According to DFT (r2SCAN), a (302)-oriented surface of monoclinic SrPt₂As₂ (strontium platinum arsenide) (P2₁/c) has a surface energy of 0.68 J/m².
According to DFT-LDA, the (0001) surface of Ti4AlC3 (P63/mmc) has a surface energy of 2.15 J/m².
According to DFT (r2SCAN), the (10-10) surface of Nb2Co3Ge (P63/mmc) has a surface energy of 2.45 J/m².
According to DFT (r2SCAN), the (012) surface of V5SiC2 (Immm) has a surface energy of 2.81 J/m².
At the DFT (r2SCAN) level, a (101)-oriented surface of tetragonal Li-Mg-Al compound Li₂MgAl₅ (I4/mmm) shows a surface energy of 0.72 J/m².
According to r2SCAN+rVV10, a (102̄)-oriented surface of monoclinic BiScSe₃ (bismuth scandium selenide) (P2₁/m) has a surface energy of 0.45 J/m².
At the r2SCAN+rVV10 level, the (10-14) surface of LiSnTe2 (R-3m) shows a surface energy of 0.37 J/m².
According to DFT (r2SCAN), a (103)-oriented surface of tetragonal Zr-Co-Cu-Sn compound Zr₂CoCuSn₂ (I4̄2d) (no spin) (remark: may be polar) has a surface energy of 1.98 J/m².